{"formula": "diamond cubic Si", "sg": "Fd-3m", "case": "interstitial Mg, charge +2, no free-carrier scattering, 1e20 defects/cm³", "xc": "PBEsol (partly with r2SCAN force constants) + T-matrix and Boltzmann transport", "remark": "the same calculation in r2SCAN missed its lab check on dopants that give free carriers", "κ_L (300 K, boundary MFP 20 nm) [W/(m K)]": 11.9, "κ_L (300 K, boundary MFP 100 nm) [W/(m K)]": 24.3, "κ_L (300 K, boundary MFP 1000 nm) [W/(m K)]": 47.1}
{"formula": "Ru(0001) with one hcp-bound O atom per four top-layer Ru atoms (2×2 periodicity)", "case": "O atom (bonded to Mo) of intact adsorbed MoO2Cl2, coverage 0.99 per nm²", "xc": "r2SCAN on r2SCAN+rVV10 geometries", "remark": "at best metastable, as a reacted form is lower", "Bader atomic charge q(O) in the electronic ground state [e]": -0.75, "Bader charge on core-ionised O, counting the hole's positive charge [e]": -0.59, "Bader electrons gained by the adsorbate upon core-hole creation (overestimates the charge transfer)": 0.97}
{"formula": "Ir(111), with a quarter layer of O in fcc hollows (2×2)", "case": "C atom (in C2F3O2; bonded to 3 F and C) of reacted CF3COOH (split into C2F3O2 (on Ir) and H (on O)), coverage 0.98 per nm²", "xc": "PBEsol ΔSCF on r2SCAN+rVV10 geometries", "remark": "its lab check passed, but had no case like this; other products may be lower", "C 1s core-level binding energy (CLBE, Fermi-level reference, aligned to one measured peak) [eV]": 291.62}
{"formula": "Mo(110) surface with a 1/2 ML (2×1) oxygen overlayer in threefold sites", "case": "surface Mo atom (bonded to O and 10 Mo, and to O of the adsorbate; 1.1 Å below the adsorbate-free surface's top heavy atom) beside intact adsorbed H2O2, coverage 0.89 per nm²", "xc": "r2SCAN+rVV10", "remark": "at best metastable, as a reacted form is lower", "d_Mo-O [Å]": 2.10, "min. Mo-Mo bond distance [Å]": 2.59, "max. Mo-Mo bond distance [Å]": 3.24, "d(Mo–O_ads) [Å]": 2.37}
{"formula": "the gas-phase ion-pair formation e⁻ + BBr3(CO) → BBr3⁻ + CO⁺ + e⁻", "xc": "PBE0-D3(BJ)//ωB97X-D3(BJ)", "remark": "not checked against measurements", "thermochemical threshold E_th(0 K) [eV]": 13.27}
{"formula": "gas-phase dissociative ionization e⁻ + Ge(dmamp)2 → Ge(dmamp)⁺ + dmamp + 2 e⁻", "case": "dmamp: 1-dimethylamino-2-methyl-2-propoxo", "xc": "r2SCAN-D4//ωB97X-D3(BJ)", "remark": "not checked against measurements", "thermochemical threshold E_th(0 K) [eV]": 8.98}
{"formula": "pristine (001) facet of C54-type TiSi2", "case": "In atom (in C2H6In; bonded to 2 C, and to 2 Si and 2 Ti of the surface) of reacted InMe3 (split into C2H6In (on Si and Ti) and CH3 (on Si)), coverage 0.64 per nm²", "xc": "PBEsol ΔSCF on r2SCAN+rVV10 geometries", "remark": "not checked against measurements; the thin slab distorts; the surface is metastable, as it has a lower form; other products may be lower", "core-level In 3d5/2 binding-energy shift (relative to In bonded to 3 C in gaseous InMe3, after adding the adsorbate-free surface's work function) [eV]": -2.51}
{"formula": "a-InGaZnO4 (cooling rate 3 K/ps)", "case": "O atom (bonded to 3 In and 1 Ga; to 3 In without the defect; 2.74 Å from the defect) at interstitial H (charge -1; as H on metal; nearest metals Zn at 1.6 Å, In at 1.8 Å, In at 3.4 Å, In at 3.4 Å and Zn at 3.4 Å)", "xc": "r²SCAN", "remark": "not checked against measurements; a learned potential made the glass; usually not the lowest form at this charge; includes a lasting rearrangement of the glass; without the cell's charged background, about 0.2 eV higher per unit of positive charge; with the core hole its sign may differ", "ΔE_B(O 1s, initial state) with respect to the pristine-film O average [eV]": -0.24, "initial-state O 1s core-level shift (CLS) from the same atom's binding energy in the pristine structure [eV]": 0.31}
{"formula": "amorphous In-Ga-Zn oxide (In:Ga:Zn = 2:1:1)", "case": "O atom (neighbours Zn at 1.91 Å (which has 4 O), Zn at 1.98 Å (4 O), In at 2.20 Å (5 O), In at 2.39 Å (6 O); 2.67 Å from the defect) at an O vacancy (charge +2; the missing O was bonded to 3 In and 1 Zn; nearest metals In at 2.2 Å, In at 2.6 Å, Zn at 2.7 Å, In at 2.7 Å and In at 3.3 Å)", "xc": "r²SCAN", "remark": "such values missed their lab check; a learned potential made the glass; includes a lasting rearrangement of the glass", "¹⁷O quadrupolar coupling constant C_Q [MHz]": 1.05, "electric field gradient asymmetry parameter": 0.74}
{"formula": "scandium (Sc)", "sg": "#194", "case": "I3 (T2) fault on the (0001) plane", "xc": "r²SCAN", "remark": "not checked against measurements", "fault energy per unit area [mJ/m²]": 183, "unrelaxed fault energy [mJ/m²]": 188}
{"formula": "a-InGaZnO (In:Ga:Zn = 1:1:2)", "case": "O atom (bonded to 2 In and 1 Ga; 3.12 Å from the defect) at an O vacancy (charge 0; the missing O was bonded to 2 Ga and 1 Zn; nearest metals Ga at 1.6 Å, Ga at 1.6 Å, Zn at 2.4 Å, Zn at 3.2 Å and Zn at 3.6 Å)", "xc": "r²SCAN", "remark": "not checked against measurements; a learned potential made the glass; with the core hole its sign may differ", "ΔE_B(O 1s, initial state) with respect to the pristine-film O average [eV]": -0.21, "initial-state O 1s core-level shift (CLS) from the same atom's binding energy in the pristine structure [eV]": -0.08}
{"formula": "Al3Hf", "sg": "#139", "case": "C_i defect, D022 structure", "xc": "r²SCAN", "point-defect relaxation volume from a 256-site supercell calculation [Å^3]": 7.6, "nearest defect atom–Al distance [Å]": 2.00, "Bader charge on the C point-defect atom [e]": -3.04}
{"formula": "third transition state in the aqueous cleavage of the Si-N bond of SiH(NH2)2-NHSiH3 (a cluster model of hydrogen-rich nitride or polysilazane) by water (helped by H3PO4)", "case": "3 further explicit waters, etchant at 1 mol/L, associative path; at this point: Si-O forms", "xc": "ωB97M-V/SMD//B3LYP-D4", "Wiberg index of the scissile Si–N bond to the leaving group": 0.70, "intrinsic atomic orbital partial charge on the central silicon atom [e]": 1.50, "IAO-derived partial atomic charge on the N being displaced [e]": -1.17, "WBI(Si–O, forming)": 0.14}
{"formula": "amorphous In-Zn-O with In:Zn = 1:1", "case": "In atom (with a share of the trapped electrons; neighbours O at 2.21, 2.22, 2.24, 2.40 and 2.46 Å; nearest metal Zn at 3.02 Å; 2.93 Å from the defect) at interstitial H (charge -1; as a hydroxyl; nearest metals In at 2.6 Å, Zn at 2.6 Å, In at 2.6 Å, Zn at 2.7 Å and In at 2.9 Å)", "xc": "r²SCAN", "remark": "such values missed their lab check, which had only other elements; a learned potential made the glass; it may ionize in a larger cell; metals trap two of the electrons, and in HSE06 such forms are almost never as stable as charge +1", "quadrupole coupling constant C_Q of ¹¹⁵In [MHz]": 187, "electric field gradient asymmetry parameter": 0.23}
{"formula": "InBr3 on hydroxylated α-Al2O3(0001) with 15.3 bridging OH per nm²", "case": "coverage 0.73 per nm², intact", "xc": "RPBE-D3//r2SCAN+rVV10", "remark": "not checked against measurements; counts from the monomer, though the vapour can be largely dimers", "energy of adsorption, negative when adsorption is favorable [eV]": -2.01}
{"formula": "(Sr, Ti)-codoped w-GaN with Sr on 12.5% and Ti on 12.5% of cation sites", "case": "stress-free, one quasi-random Ga36Sr6Ti6N48 cell, single domain", "xc": "r²SCAN", "remark": "not checked against measurements", "e33 piezoelectric coefficient [C m⁻²]": 0.81, "e31 piezoelectric coefficient [C m⁻²]": -0.25, "e15 piezoelectric coefficient [C m⁻²]": -0.26, "e31,f [C m⁻²]": -0.54}
{"formula": "Ti(N(CH3)2)3Cp adsorbed on Al-terminated γ-TiAl(110)", "xc": "detailed balance with unit sticking on optB88-vdW//rev-vdW-DF2", "remark": "the same calculation in rev-vdW-DF2 missed its lab check on binding energies", "base-10 logarithm of the desorption rate constant in s⁻¹ at 200 °C": 8.6, "base-10 logarithm of the desorption rate constant in s⁻¹ at 300 °C": 10.6, "base-10 logarithm of the desorption rate constant in s⁻¹ at 400 °C": 12.0}
{"formula": "an O vacancy with added 2 H near the interface of amorphous Al2O3 on bixbyite In2O3(001)", "case": "4.7 Å into the bixbyite In2O3 from interface 1", "xc": "r²SCAN", "remark": "one site in one model; the passivant doesn't stay bonded at the defect; not checked against measurements", "energy change on passivation, with atoms drawn from or returned to molecular H2 and the Fermi energy at the bandgap center of bixbyite-phase In2O3 (negative if energy is released) [eV]": -1.31}
{"formula": "isolated neutral Y–Xe diatomic system", "case": "lowest electronic state found, relative to the separate atoms", "xc": "scalar-relativistic Hartree-Fock", "remark": "not checked against measurements", "interaction energy ΔE_int at 0.35 Å [eV]": 8261.6, "interaction energy ΔE_int at 0.4 Å [eV]": 5668.8, "interaction energy ΔE_int at 0.45 Å [eV]": 4063.3, "interaction energy ΔE_int at 0.5 Å [eV]": 3025.2, "interaction energy ΔE_int at 0.6 Å [eV]": 1765.6, "interaction energy ΔE_int at 0.7 Å [eV]": 1047.0}
{"formula": "gaseous SbH2Cl⁺", "case": "doublet, rearranged, cation of: chlorodihydridoantimony", "xc": "ωB97X-D3(BJ)", "net atomic charge of antimony in the Hirshfeld scheme [e]": 0.61, "lowest H Hirshfeld atomic charge [e]": -0.01, "highest q_Hirshfeld among the H atoms [e]": 0.20, "net atomic charge of chlorine in the Hirshfeld scheme [e]": 0.20, "Sb Hirshfeld spin population": 0.94, "lowest Hirshfeld spin population on a single H atom": 0.00}
{"formula": "gas-phase ion-pair formation e⁻ + AlF3(NCMe) → AlF3⁻ + MeCN⁺ + e⁻", "case": "NCMe: acetonitrile", "xc": "PBE0-D3(BJ)//ωB97X-D3(BJ)", "remark": "not checked against measurements", "thermochemical threshold E_th(0 K) [eV]": 12.09}
{"formula": "the aqueous cleavage of the Si-Br bond of SiH3-Br by water (helped by HF)", "case": "3 further explicit waters, etchant at 1 mol/L, associative path", "xc": "B3LYP-D4/C-PCM", "remark": "this method missed its lab check; rough, as its top isn't a saddle", "increase in Gibbs energy at 25 °C across the pair of points setting the barrier in ωB97M-V [kJ/mol]": 34.3}
{"formula": "a-InGaZnO (In:Ga:Zn = 5:1:3)", "case": "In atom (bonded to 6 O; 3.85 Å from the defect) at interstitial H (charge -1; as H on metal; nearest metals Zn at 1.7 Å, In at 1.8 Å, Zn at 2.6 Å, Zn at 3.1 Å and Ga at 3.2 Å)", "xc": "LAK on r2SCAN geometries", "remark": "such values missed their lab check, which had only other elements; a learned potential made the glass; usually not the lowest form at this charge", "quadrupole coupling constant C_Q of ¹¹⁵In [MHz]": 151}
{"formula": "HfO2 in the tetragonal P42/nmc structure with Sr replacing 3.12% of the cations, charge-balanced by vacancies on 1.56% of the O sites", "case": "clamped to the polar phase's (111) plane at +2% biaxial strain, in its own lowest orientation, one quasi-random Hf31SrO63 cell", "xc": "HSE06 on r2SCAN+rVV10 geometries", "remark": "not checked against measurements; the tetragonal cell is distorted, and is tetragonal only on average", "calculated bandgap (counting any defect levels) [eV]": 5.86}